CsKNa2Te2 (P-3m1) | mBEEF (remark: doubtful: it includes the strain energy of another functional's geometry) | formation energy -1.16 eV/atom
Hf3Zn3N (Fd-3m) | r2SCAN+SOC (remark: doubtful: it includes the strain energy of another functional's geometry) | formation energy -0.79 eV/atom
tetragonal intermetallic Pt9CuZn2 (#123) | HSE06 | formation energy -0.34 eV/atom
Sc3GeS2 (Immm) | WC (remark: doubtful: it includes the strain energy of another functional's geometry) | formation energy -1.66 eV/atom
tetragonal intermetallic Co3Pt5 (#123) | HSE06 (remark: doubtful: it includes the strain energy of another functional's geometry) | formation energy -0.41 eV/atom
rhombohedral Bi2SbTe (#166) | PET-MAD-S 1.6 (machine-learned potential) (remark: doubtful: it relaxed to a cell whose proportions differ from the given one's by over 8%) | formation energy -0.07 eV/atom
orthorhombic SrLaIr2Ge4 (strontium lanthanum iridium germanide) (#38) | HSE06 (remark: doubtful: it includes the strain energy of another functional's geometry) | formation energy -0.79 eV/atom
monoclinic ordered Al0.25In0.75Br3 (#5) | rev-vdW-DF2 | formation energy -1.15 eV/atom
tetragonal intermetallic MoCr3Rh4 (#139) | r2SCAN (remark: not the ground state; doubtful: it includes the strain energy of another functional's geometry) | formation energy 0.02 eV/atom
MgHf3Pt2 (Pmc21) | MS1 (remark: doubtful: it includes the strain energy of another functional's geometry) | formation energy -0.83 eV/atom
monoclinic GeSSe7Sn3 (#8), sheet, 1-layer | r2SCAN+D3(BJ) | formation energy -0.31 eV/atom
HfPdSb (P-62m) | HSE06 (remark: doubtful: it includes the strain energy of another functional's geometry) | formation energy -0.73 eV/atom
trigonal RuNiSi (ruthenium nickel silicide) (#156) | HSE06 | formation energy -0.52 eV/atom
ZrTa2Ge6 (C222) | r2SCAN | formation energy -0.32 eV/atom
trigonal CaMg2Hf9N3 (calcium magnesium hafnium nitride) (#164) | AM05 (remark: doubtful: it includes the strain energy of another functional's geometry) | formation energy -0.65 eV/atom
YPdBi2 (P4/nmm) | PET-OMAD-S (machine-learned potential) | formation energy -0.70 eV/atom
tetragonal ordered Sn0.8Ge0.2Se (#79) | LDA (remark: doubtful: it includes the strain energy of another functional's geometry) | formation energy -0.38 eV/atom
Lu4C3 (I-43d) | HSE06 | formation energy -0.43 eV/atom
Hg6SeSTe4 (Cm) | SCAN (remark: doubtful: it includes the strain energy of another functional's geometry) | formation energy -0.16 eV/atom
trigonal NdAlGe2 (neodymium aluminum germanide) (#164) | r2SCAN | formation energy -0.60 eV/atom
InAlSe3 (R3m), sheet, 1 layer | r2SCAN+D3(BJ) | formation energy -0.76 eV/atom
orthorhombic Cl2ITi (#63) | LDA (remark: doubtful: it includes the strain energy of another functional's geometry) | formation energy -1.87 eV/atom
monoclinic BiSbSe5Sn2 (#8) | r2SCAN | formation energy -0.34 eV/atom
monoclinic Sc2AlInN4 (scandium aluminum indium nitride) (#6) | GAM | formation energy -0.55 eV/atom
Si2SSe3 (C2/m) | r2SCAN+D3(BJ) | formation energy -0.57 eV/atom
trigonal intermetallic PtNi2Cu3 (#156) | PBEsol | formation energy 0.02 eV/atom
YTi2Al4 (I4/mmm) | r2SCAN | formation energy -0.48 eV/atom
tetragonal HfTa4Si3 (hafnium tantalum silicide) (#140) | TM (remark: doubtful: it includes the strain energy of another functional's geometry) | formation energy -0.66 eV/atom
MnP-type PdSi (#62) | PBEsol | formation energy -0.63 eV/atom; vs experimental value: formation enthalpy = -57.7 kJ/mol (298 K)
monoclinic Ti2WMoC4 (titanium tungsten molybdenum carbide) (#12) | r2SCAN | formation energy -0.57 eV/atom
orthorhombic Ca2Pb4SSe3Te2 (#47) | r2SCAN-L (remark: doubtful: it includes the strain energy of another functional's geometry) | formation energy -1.07 eV/atom
RbK2Br3 (P1) | HSE06 | formation energy -1.90 eV/atom